crystal, space group, system, method, remark, result
alpha-Ga2O3, R-3c, interstitial Cl, r2SCAN meta-GGA, the guest may have taken a host atom's site, "r_min(Cl–Ga), charge state q = -1 2.20 Å"
cubic gallium(III) arsenide, -, Cl at an interstitial site (Clᵢ), r2SCAN meta-GGA, -, "r_min(Cl–Ga), charge state q = +1 2.25 Å; r_min(Cl–Ga), charge state q = -1 2.45 Å"
wurtzite gallium(III) nitride, "P6₃mc, no. 186", Cl atom occupying a N lattice site (Cl_{N}), DD-RSH-CAM, -, "r_min(Cl–Ga), charge state q = +2 2.34 Å; Cl displacement from the ideal lattice site, charge state +2 0.06 Å"